We ran phonons at Γ and the response to a field (r²SCAN) on AgGaSnSe4 (I-4) and found that its static permittivity, as AMSET was given it is 10.4 and its polar phonon's effective energy is 21 meV.

We ran phonons at Γ and the response to a field (r²SCAN+rVV10) on Bi2OS2 (P4/nmm, No. 129) and found that its static permittivity, as AMSET was given it is 136.0 and its polar phonon's effective energy is 31 meV.

We ran phonons at Γ and the response to a field (r²SCAN) on tetragonal lithium metaborate and found that its static permittivity, as AMSET was given it is 7.7 and its polar phonon's effective energy is 100 meV.

When Al2AsBi (I-42d, No. 122) is calculated with phonons at Γ and the response to a field (r²SCAN+rVV10), the static permittivity, as AMSET was given it is 13.0 and the polar phonon's effective energy is 39 meV.

When Cl2I2Ta (Immm, No. 71) is calculated with phonons at Γ and the response to a field (r²SCAN+rVV10), the static permittivity, as AMSET was given it is 7.4 and the polar phonon's effective energy is 22 meV.

We ran phonons at Γ and the response to a field (r²SCAN+rVV10) on HgMgSe2 (I-42d, No. 122) (temperature: 300, bands: hse06, carriers: holes, doping: 19) and found that its static permittivity, as AMSET was given it is 12.7 and its polar phonon's effective energy is 16 meV.

When P8Sr5 (C2/m, No. 12) is calculated with phonons at Γ and the response to a field (r²SCAN), the static permittivity, as AMSET was given it is 18.2 and the polar phonon's effective energy is 22 meV.

We ran phonons at Γ and the response to a field (r²SCAN) on Al2GaN3 (Cm, No. 8) and found that its static permittivity, as AMSET was given it is 8.7 and its polar phonon's effective energy is 104 meV.

When wurtzite-stannite copper zinc germanium sulfide (temperature: 600, bands: hse06, carriers: holes, doping: 19) is calculated with phonons at Γ and the response to a field (r²SCAN), the static permittivity, as AMSET was given it is 9.8 and the polar phonon's effective energy is 36 meV.

When MgBeGe2As4 (I-4) (temperature: 900, bands: hse06, carriers: electrons, doping: 19) is calculated with phonons at Γ and the response to a field (r²SCAN), the static permittivity, as AMSET was given it is 12.7 and the polar phonon's effective energy is 36 meV.

We ran phonons at Γ and the response to a field (r²SCAN) on HgK2Se4Sn (I-42m, No. 121) and found that its static permittivity, as AMSET was given it is 10.8 and its polar phonon's effective energy is 17 meV.

We ran phonons at Γ and the response to a field (r²SCAN+rVV10) on chalcopyrite zinc germanium phosphide (I-42d, No. 122) and found that its static permittivity, as AMSET was given it is 12.1 and its polar phonon's effective energy is 46 meV.

When AsBi2S2 (C2/m, No. 12) is calculated with phonons at Γ and the response to a field (r²SCAN+rVV10), the static permittivity, as AMSET was given it is 41.3 and the polar phonon's effective energy is 22 meV.

We ran phonons at Γ and the response to a field (r²SCAN+U+rVV10) on GeO3Zr (R-3, No. 148) and found that its static permittivity, as AMSET was given it is 20.1 and its polar phonon's effective energy is 75 meV.

We ran phonons at Γ and the response to a field (r²SCAN) on AsGePZn (Cc, No. 9) (temperature: 300, bands: hse06, carriers: holes, doping: 19) and found that its static permittivity, as AMSET was given it is 13.4 and its polar phonon's effective energy is 38 meV.

When AsIn2P (I-42d, No. 122) is calculated with phonons at Γ and the response to a field (r²SCAN+rVV10), the static permittivity, as AMSET was given it is 13.9 and the polar phonon's effective energy is 35 meV.

When Zn3In2Se6 (R3) is calculated with phonons at Γ and the response to a field (r²SCAN), the static permittivity, as AMSET was given it is 10.3 and the polar phonon's effective energy is 24 meV.

We ran phonons at Γ and the response to a field (r²SCAN) on Ba2O6SrU (P21/c, No. 14) and found that its static permittivity, as AMSET was given it is 15.5 and its polar phonon's effective energy is 45 meV.

When Ga4Sb2SnTe (I-42m, No. 121) (temperature: 600, carriers: electrons, doping: 19) is calculated with phonons at Γ and the response to a field (r²SCAN+rVV10), the static permittivity, as AMSET was given it is 17.4 and the polar phonon's effective energy is 22 meV.

We ran phonons at Γ and the response to a field (r²SCAN) on Mg5S4Se (R-3m, No. 166) (temperature: 900, bands: hse06, carriers: electrons, doping: 19) and found that its static permittivity, as AMSET was given it is 15.1 and its polar phonon's effective energy is 48 meV.

When O4SnZr (P2/c, No. 13) (temperature: 900, bands: hse06, carriers: electrons, doping: 19) is calculated with phonons at Γ and the response to a field (r²SCAN), the static permittivity, as AMSET was given it is 18.2 and the polar phonon's effective energy is 75 meV.

When Ag2GeMgS4 (Pc, No. 7) (temperature: 900, bands: hse06, carriers: electrons, doping: 19) is calculated with phonons at Γ and the response to a field (r²SCAN), the static permittivity, as AMSET was given it is 8.0 and the polar phonon's effective energy is 34 meV.

When As4BeSn2Zn (I-4, No. 82) is calculated with phonons at Γ and the response to a field (r²SCAN), the static permittivity, as AMSET was given it is 14.4 and the polar phonon's effective energy is 28 meV.

We ran phonons at Γ and the response to a field (r²SCAN) on InNaS2 (R-3m, No. 166) and found that its static permittivity, as AMSET was given it is 13.8 and its polar phonon's effective energy is 37 meV.

When hafnium tungstate (P213, No. 198) is calculated with phonons at Γ and the response to a field (r²SCAN), the static permittivity, as AMSET was given it is 10.3 and the polar phonon's effective energy is 46 meV.

When SnSr2 (Pnma, No. 62) is calculated with phonons at Γ and the response to a field (r²SCAN), the static permittivity, as AMSET was given it is 23.7 and the polar phonon's effective energy is 15 meV.

We ran phonons at Γ and the response to a field (r²SCAN) on HgLa2S4 (C2/m, No. 12) and found that its static permittivity, as AMSET was given it is 12.0 and its polar phonon's effective energy is 33 meV.

When Cu2HgSSiTe3 (Cm, No. 8) is calculated with phonons at Γ and the response to a field (r²SCAN), the static permittivity, as AMSET was given it is 17.1 and the polar phonon's effective energy is 11 meV.

We ran phonons at Γ and the response to a field (r²SCAN) on AsInSZn (R3m, No. 160) and found that its static permittivity, as AMSET was given it is 12.7 and its polar phonon's effective energy is 32 meV.

When spinel CdIn2O4 (Fd-3m) is calculated with phonons at Γ and the response to a field (r²SCAN), the static permittivity, as AMSET was given it is 10.3 and the polar phonon's effective energy is 61 meV.

We ran phonons at Γ and the response to a field (r²SCAN) on calcium thiogallate (Cccm, No. 66) and found that its static permittivity, as AMSET was given it is 10.6 and its polar phonon's effective energy is 34 meV.

When Bi4MgTe7 (P-3m1, No. 164) is calculated with phonons at Γ and the response to a field (r²SCAN+rVV10), the static permittivity, as AMSET was given it is 58.7 and the polar phonon's effective energy is 17 meV.